Computed values

compound	space group	theory	free-carrier plasma energy without interband screening [eV]	lowest of the three principal unscreened plasma energies [eV]	lowest plasmon frequency [eV]	αs (opaque sample) [%]	luminous transmittance of a 10 nm thick film [%]	bandwidth of hyperbolic dispersion [eV]
Ba2Cu3AgAs4	P-4m2	DFT (r2SCAN)	4.13	2.20	12.66	51	53	0.00